DFT results

| Crystal | Space group | Method | Result |
|---|---|---|---|
| F4FeMg | P-1 | r²SCAN+U | electron effective mass 28.00 m_e |
| MgZnGa4 | Pmmm | DFT-r2SCAN | field gradient Vzz (Mg) 0.42 ×10²¹ V/m²; field gradient's asymmetry (Mg) 0.34; quadrupole coupling size (Mg) 2.00 MHz; highest NQR line (Mg) 0.588 MHz; field gradient Vzz (Zn) -2.24 ×10²¹ V/m²; field gradient's asymmetry (Zn) 0.74 |
| P | Pm | r²SCAN+rVV10 | hole density of states mass 1.5 m_e; effective density of valence states at 300 K 4.7e+19 per cm³; distance to the next valence band 0.75 eV |
| CoTiV | Amm2 | DFT-r2SCAN | unscreened plasma energy of free electrons 1.76 eV; least unscreened plasma energy over polarisations 1.53 eV; lowest plasmon 10.07 eV; sunlight absorbed by an opaque piece 37 %; daylight through a 10 nm film 15 %; width of hyperbolic range 0.00 eV |